Task: estimate the MACE-MPA-0 (machine-learned potential) result for monoclinic Mn₃Fe₉Co₂Ni [Cm, monoclinic].
Answer: compression modulus 87 GPa

Task: estimate the Stillinger-Weber (force field) result for Cd5ZnS4Te2 [Pmm2].
Answer: compression modulus 59 GPa

Task: estimate the PET-OMAD-S (machine-learned potential) result for cubic MgSc₃S [Pm3̄m, cubic].
Answer: compression modulus 68 GPa

Q: What does GFN1-xTB (tight binding) give for monoclinic Ga₃AlP₂NAs [Pm, monoclinic]?
A: The compression modulus is 70 GPa.